Calculated properties

| Compound | Symmetry | Theory | Volume [Å³ per atom] |
|---|---|---|---|
| CsLiS | P-6m2 | r2SCAN | 28 |